Computed values

GeO₄Si in C222₁, (1 1 0)-oriented surface, film thickness 5.1 Å by RPBE (remark: doubtful: it includes the strain energy of another functional's geometry) → surface energy per unit area 0.5 J/m2
cadmium antimonide CdSb₂ in Pna2₁, (1 0 0)-oriented surface, film thickness 17.0 Å by GGA-PBE → surface energy per unit area 0.2 J/m2
α-N₄Si₃ in P31c, Ga-on-Si substitution (Ga_Si) (site 1 of 2), on 1 of 12 sublattice sites by GGA-PBEsol → lattice constant a 7.846 Å, c lattice constant 5.652 Å, ⟨d_NN⟩ (dopant site, 4-fold coordination) 1.879 Å, relative change in mean atomic volume 2.133 %
indium aluminum oxide InAlO₃ in R3m by PBE+D3 (remark: doubtful: it includes the strain energy of another functional's geometry) → ΔH_f -2.3 eV per atom
AsS₆TaV₂ in Cm by PET-OMAD-S (machine-learned potential) (remark: doubtful: it includes the strain energy of another functional's geometry) → ΔH_f -0.8 eV per atom
Li-Hg compound LiHg₃, (0001) surface slab, t ≈ 7 Å, outermost Hg atoms replaced with Au by AM05 → electronic density of states near the Fermi level (within about 0.2 eV) 0.347 states/eV per atom
Ba₂STe in P4/mmm by WC → average electron effective mass 0.36 m0
Pb₅S₄Te in C2/m by PET-OMat-S (machine-learned potential) (remark: without LO-TO splitting) → maximum zone-center phonon frequency (no LO-TO splitting) 205 1/cm
NaLi2Cu3Cl6 in P31m by LDA → average electron effective mass 0.31 m0
MAX-phase InNZr₂, Hf-on-Zr substitution (Hf_Zr), on 1 of 16 sublattice sites by r²SCAN → ΔE_sub 0.1 eV
zirconium molybdenum telluride ZrMo₃Te₈ in Pm, P-on-Te substitution (P_Te) (site 3 of 8), on 1 of 16 sublattice sites by rVV10 → electronic density of states near the Fermi level (within about 0.4 eV) 0.593 states/eV per atom
CNZr₂ in P4/nmm by GGA-PBEsol → lattice constant a 3.260 Å, c lattice constant 9.251 Å, density ρ 7.043 g cm⁻³, mean NN distance 2.276 Å, shortest nearest-neighbor distance 2.246 Å
bismuth antimonide BiSb in R3m, (112̄0)-oriented surface, film thickness 6.6 Å by HSE (remark: doubtful: the step to a band edge, which was taken from another method's bands, may not hold here) → electron affinity χ 4.2 eV
MgFeF4, (100) film, about 10 Å thick ({110} on the underlying tetragonal axes) by revPBE → net magnetization 0.7 μB/atom
In₄SSeTe₂ in Cm by rev-vdW-DF2 → ΔH_f -0.4 eV per atom
B₂NP, isolated sheet by HSE → electron affinity χ 2.8 eV